Computed values

At the HSE06 on r²SCAN geometries level, an In atom (with a share of the trapped electrons; neighbours O at 2.10, 2.20, 2.20 and 2.41 Å; nearest metal Zn at 2.58 Å; 4.55 Å from the defect) at interstitial H (charge -1; as a hydroxyl; nearest metals Zn at 2.4 Å, Zn at 2.5 Å, Zn at 2.7 Å, In at 3.2 Å and Ga at 3.3 Å) in amorphous InGaZnO4 of low density (5.53 g/cm³) (remark: such values missed their lab check, which had only other elements; a learned potential made the glass; it may ionize in a larger cell; metals trap two of the electrons, and in HSE06 such forms are almost never as stable as charge +1; includes a lasting rearrangement of the glass) shows a ¹¹⁵In quadrupole coupling C_Q (eQV_zz/h) of -281 MHz and a ηQ of 0.78.
At the LAK on r²SCAN geometries level, an In atom (bonded to 5 O; 2.96 Å from the defect) at interstitial H (charge -1; as H on metal; nearest metals In at 1.9 Å, In at 2.1 Å, In at 3.0 Å, Zn at 3.3 Å and Ga at 3.6 Å) in non-crystalline In–Ga–Zn oxide with [In]:[Ga]:[Zn] = 4:2:3 (remark: such values missed their lab check, which had only other elements; a learned potential made the glass; usually not the lowest form at this charge) shows a ¹¹⁵In quadrupole coupling C_Q (eQV_zz/h) of 203 MHz.